Computed values

HSE06 predicts that an N vacancy with added 2 F near the interface of HfO2 on GaN(0001) (1.5 Å into the GaN from interface 1, the Ga face, (0001), of GaN against HfO2) (remark: one site in one model) has a spin-only total magnetic moment of the supercell, charge state 0 of 1 μB and a maximum Hirshfeld spin moment on a single atom (Ga), charge state 0 of 0.32 μB.
HSE06 gives H_i near the SiO2/Al0.25Ga0.75N interfaces (polar faces of Al0.25Ga0.75N) (2.6 Å into the Al0.25Ga0.75N from interface 2, the N face, (000-1), of Al0.25Ga0.75N against SiO2, bonded to 1 N at charge +1, bonded to 3 Al at charge -1) (remark: one site in one model; the H stays a proton, with its electrons on the stack's own atoms) a spin-only total magnetic moment of the supercell, charge state 0 of 1 μB, a H–N bond length, the shortest bond of the H atom, in charge state 0 of 1.051 Å, an intrinsic atomic orbital (IAO) partial charge of H in charge state 0 of 0.21 e and a maximum Hirshfeld spin moment on a single atom (Ga), charge state 0 of 0.28 μB.
HSE06 predicts that defect complex of N_O and H near the interface of amorphous SiO2 on amorphous InGaZnO4 (6.3 Å into the amorphous InGaZnO4 from interface 2) (remark: one site in one model) has a spin-only total magnetic moment of the supercell, charge state +1 of 1 μB and a maximum Hirshfeld spin moment on a single atom (N), charge state +1 of 0.68 μB.
HSE06 gives an in-plane C_S–C_S neighbour pair in unsupported monolayer 2H-WS2 (remark: such sites, shapes and spins missed their lab check) a net spin magnetic moment (q = +1) of 1 μB, a net spin magnetic moment (q = 0) of 0.0 μB and a net spin magnetic moment (q = -1) of 1 μB.